Calculated properties

a regular C-C bond near the interface of SiO2 on the polar faces of 4H-SiC (model 4), 1.1 Å into the 4H-SiC from interface 1, the Si face, (0001), of 4H-SiC against SiO2, total charge 0, reaction: C-C + H2 → C-H + H-C / r²SCAN + transition-state theory with a kT/h prefactor (remark: one path at one site in one model; not checked against measurements) / log10 of the zero-point-energy-corrected forward reaction frequency in Hz (s⁻¹) at 125 °C: -29.1 / log10 of the zero-point-energy-corrected forward reaction frequency in Hz (s⁻¹) at 400 °C: -11.7 / base-10 logarithm of the reverse rate constant (s⁻¹) including zero-point energy at 125 °C: -28.9 / base-10 logarithm of the reverse rate constant (s⁻¹) including zero-point energy at 400 °C: -11.6
an N dangling bond (backed by two Si) near the interface of nitrided SiO2 on Si(110), 0.3 Å into the amorphous SiO2 from interface 2, total charge 0, reaction: N• + H2 → N-H + H / RPBE + transition-state theory with a kT/h prefactor (remark: one path at one site in one model; the released atom ends up bonded, not free; not checked against measurements) / log10 of the zero-point-energy-corrected forward reaction frequency in Hz (s⁻¹) at 125 °C: 5.0 / log10 of the zero-point-energy-corrected forward reaction frequency in Hz (s⁻¹) at 400 °C: 8.5 / base-10 logarithm of the reverse rate constant (s⁻¹) including zero-point energy at 125 °C: -5.8 / base-10 logarithm of the reverse rate constant (s⁻¹) including zero-point energy at 400 °C: 2.1